DFT results

## a 4-layer stack of MoSe2 in AbA BcB AbA BcB stacking, sites lettered from the bottom, anions in capitals
DFT-LDA results
remark: not checked against measurements
difference in mean electrostatic potential at the atomic sites (layer 2 minus layer 1, counted from the bottom): -49.7 mV
difference in mean electrostatic potential at the atomic sites (layer 3 minus layer 2, counted from the bottom): 61.7 mV
difference in mean electrostatic potential at the atomic sites (layer 4 minus layer 3, counted from the bottom): -78.3 mV

## HfO$_2$ + 6.25 at.% Cd (cation basis), orthorhombic Pbca, antipolar, with 3.12% of O sites empty to balance the dopant charge, unstressed, disorder represented by a single Hf$_{30}$Cd$_2$O$_{62}$ quasirandom cell
r2SCAN+rVV10 results
remark: not checked against measurements
smallest pseudocubic lattice constant: 4.986 Å
intermediate pseudocubic lattice parameter: 5.084 Å
longest cell edge in the pseudocubic setting: 5.231 Å

## orthorhombic Ag$_2$BiO$_3$ in Pnna, r²SCAN geometry, a < b < c setting
PBEsol + Boltzmann transport with a constant relaxation time results
remark: the same calculation in r2SCAN missed its lab check on Hall coefficients for a constant mean free path; its Fermi surface is small, so slight doping could change this greatly; so anisotropic that a polycrystal's value can lie far from the mean
ordinary Hall coefficient for B ∥ a and ω$_{cτ}$ ≪ 1 at 295 K (R$_H$ < 0 for electrons): -293 ×10⁻¹⁰ m³/C
ordinary R$_H$ at 295 K (H ∥ b, low-field limit, negative if electron-like): -195 ×10⁻¹⁰ m³/C
low-field ordinary Hall coefficient R$_H$ at 295 K for B ∥ c: 121 ×10⁻¹⁰ m³/C
orientation-averaged normal Hall coefficient at 295 K (low field, negative for n-type conduction): -123 ×10⁻¹⁰ m³/C

## a-SiO$_2$ with OH coverage of 4.1 nm⁻², C atom (in a molecule with no bond to the surface; bonded to H, N and C; one of 2 alike) of intact adsorbed pyrrole, adsorbed at an areal density of 0.69/nm²
PBEsol ΔSCF on r2SCAN+rVV10 geometries results
remark: not checked against measurements; one small patch, and a learned potential made the glass; the surface is metastable, as it has a lower form
core-level C 1s binding-energy shift (relative to C bonded to H, N and C in gaseous pyrrole): 0.03 eV